gaseous Hacnac, name: 4-methylamino-3-penten-2-one; PBE0-D3(BJ)//ωB97X-D3(BJ) (remark: this method's mean absolute error is over its lab check's limit; more diffuse functions might bind the anion more; the ion is at best metastable; a dipole-bound anion wouldn't show in this basis); adiabatic electron affinity EA_ad -0.34 eV
gaseous SnH3(NEt2), name: (diethylamido)trihydridotin; ωB97M-V//ωB97X-D3(BJ) (remark: not checked against measurements; the ion is at best metastable); adiabatic electron affinity EA_ad -0.22 eV; vertical detachment energy of the anion 1.29 eV